DFT results

r2SCAN+rVV10 run on O-terminated TiN(111) with 1 ML O on the sites of the next N layer and H on 1/3 of the O atoms, reaction O-H* + TiCl4 → O-TiCl3* + HCl, A = 0.93 nm² per cell (remark: a structure isn't fully relaxed) finished: length of the Ti-O bond created by the reaction, measured in the product = 1.85 Å